Calculated properties

formula	space group	system	functional	strain normal to the (0001) plane [%]
trigonal TiMo2ReS8	P3m1	(0001) biaxial strain, ε = +1%	PBE+D3(BJ)	-0.309
ordered Ge<sub>0.25</sub>Si<sub>0.75</sub>C	#156	+1.5% isotropic strain within the (0001) plane	GGA-PBEsol	-0.319
HfSnS<sub>2</sub>Se<sub>2</sub>	#156	-3% isotropic strain within the (0001) plane	PBE+D3(BJ)	1.475
SnGe3	P3m1	+1.6% biaxial strain in the (0001) plane	GGA-PBEsol	-0.568
MgNiO<sub>2</sub> (magnesium nickel oxide)	#166	-1.2% isotropic strain within the (0001) plane	GGA-PBEsol	0.974
ordered Sn<sub>0.5</sub>Ge<sub>0.5</sub>	#156	+1.2% isotropic strain within the (0001) plane	GGA-PBEsol	-0.610
ordered ScAl<sub>0.5</sub>Ga<sub>0.5</sub>O<sub>3</sub>	#146	+1.2% isotropic strain within the (0001) plane	GGA-PBE	-0.920
CaCo<sub>2</sub>Zn<sub>9</sub> intermetallic	#191	-1.2% isotropic strain within the (0001) plane	GGA-PBEsol	1.897